DFT results

| formula | symmetry | system | method | remark | CBM effective mass [m_0] |
|---|---|---|---|---|---|
| LaBiFe₂O₆ (lanthanum bismuth iron oxide) | No. 146 | -3% biaxial strain in the (11-20) plane | DFT (PBE) | doubtful | 1.82 |
| Mg₅S₂Se₂Te | No. 119 | - | optB88-vdW | - | 0.21 |